Calculated properties

compound	space group	method	result
BeCd3Te3Se	R3m	PET-MAD-S 1.6 (machine-learned potential)	shear modulus (Hill average) 18.56 GPa; Young's modulus (Hill average) 48.88 GPa; highest zone-centre vibration of the computed cell 412.1 cm⁻¹; energy of mixing from BeCd3Se4 and BeCd3Te4 in the P-43m structure 12.93 meV/atom; Poisson's ratio (Hill average) 0.317; longitudinal speed of sound in a polycrystal 3.514 km/s
MgZn3STe3	Amm2	DFT-PBEsol	shear modulus (Hill average) 19.52 GPa; Young's modulus (Hill average) 51.70 GPa; Poisson's ratio (Hill average) 0.325; longitudinal speed of sound in a polycrystal 3.912 km/s; transverse speed of sound in a polycrystal 1.994 km/s; elastic Debye temperature 222.1 K
Bi6TeO12	R-3	DFT-PBEsol	shear modulus (Hill average) 29.06 GPa; Young's modulus (Hill average) 79.31 GPa; elastic constant C11 128.3 GPa; elastic constant C12 72.06 GPa
Pd6NiAl2	Fmmm	PET-OMat-S (machine-learned potential)	shear modulus (Hill average) 52.67 GPa; Young's modulus (Hill average) 142.2 GPa; Poisson's ratio (Hill average) 0.350; longitudinal speed of sound in a polycrystal 4.867 km/s; transverse speed of sound in a polycrystal 2.335 km/s; elastic Debye temperature 321.7 K
AuPt₄Sc	F4̄3m	MACE-MPA-0 (machine-learned potential)	shear modulus (Hill average) 57.17 GPa; Young's modulus (Hill average) 154.5 GPa; elastic constant C11 227.3 GPa; elastic constant C12 145.9 GPa; elastic constant C44 71.82 GPa; highest zone-centre vibration of the computed cell 242.0 cm⁻¹
Mo₃TaTi₄C₆	P1	PET-MAD-S 1.6 (machine-learned potential)	shear modulus (Hill average) 108.4 GPa; Young's modulus (Hill average) 272.8 GPa; highest zone-centre vibration of the computed cell 664.4 cm⁻¹; energy of mixing from Ti2Ta2C3 and Ti2Mo2C3 in the C2/m structure 0.293 meV/atom; Poisson's ratio (Hill average) 0.259; longitudinal speed of sound in a polycrystal 6.683 km/s
AuNi3In	C2/m	SevenNet-0 (machine-learned potential)	shear modulus (Hill average) 22.95 GPa; Young's modulus (Hill average) 65.39 GPa; highest zone-centre vibration of the computed cell 278.3 cm⁻¹; Poisson's ratio (Hill average) 0.424; longitudinal speed of sound in a polycrystal 3.917 km/s; transverse speed of sound in a polycrystal 1.419 km/s
Mo₂Ta₅	I4/mmm	EAM (force field)	shear modulus (Hill average) 76.42 GPa; Young's modulus (Hill average) 203.9 GPa; elastic constant C11 277.4 GPa; elastic constant C12 167.4 GPa; elastic constant C13 166.6 GPa; elastic constant C33 291.3 GPa